r²SCAN gives K6(CO3)2(O2) (P1) a density of 2.40 g/cm³, an energy above competing phases of 28 meV/atom and a cohesive energy of 4.39 eV/atom.
r²SCAN+U gives monoclinic Rb2CuNiF6 (#5) a lead of parallel spins over the best other order of -51 meV per magnetic atom.
r²SCAN+rVV10 predicts that arsenopyrite-type FeAsTe has a formation energy of -0.04 eV per atom.
GGA-PBE predicts that tetragonal TcN (#131) has a formation energy of 0.36 eV per atom.
r²SCAN+U predicts that Ba2CoMnO6 (C2/m) has a calculated band gap of 0.00 eV.
r²SCAN gives tetragonal LiRhPdAs (#129) a volume of 13.4 Å³ per atom.
r²SCAN predicts that VCr2B2 (P42/mnm) has a formation energy of -0.50 eV per atom.
r²SCAN gives tetragonal MnIn3P4 (#121) a net magnetic moment of 0.50 μB per atom.
r²SCAN+U predicts that AlCrF6 (R-3) has a net magnetic moment of 0.38 μB per atom.
When LaCoO3 (R-3c) is measured, the density is 7280 kg/m³ (298 K, theoretical density from lattice constants). r²SCAN+U predicts that LaCoO3 (Imma) has a density of 7.12 g/cm³ and an energy above competing phases of -27 meV/atom.
r²SCAN+U gives monoclinic MnFeO3(OH) (#6) a largest atomic moment of 3.94 μB, a magnetisation of 0.00 T and a lead of parallel spins over the best other order of -32 meV per magnetic atom.
r²SCAN predicts that rhombohedral Li5Ti4F18 (#148) has a formation energy of -3.42 eV per atom.
evGW0 predicts that orthorhombic B3O4F (#62) has a calculated band gap of 11.09 eV.
r²SCAN predicts that rhombohedral Al2GeVO6 (#148) has a volume of 9.3 Å³ per atom.
r²SCAN+rVV10 gives TiO(OH)2·H2O (Cm) a formation energy of -1.78 eV per atom.
r²SCAN predicts that orthorhombic La2Al2Si (#63) has a largest atomic moment of 0.18 μB, a magnetisation of 0.04 T, a size of the spin polarisation at Fermi level of 31 % and a lead of parallel spins over the best other order of 0.1 meV per magnetic atom.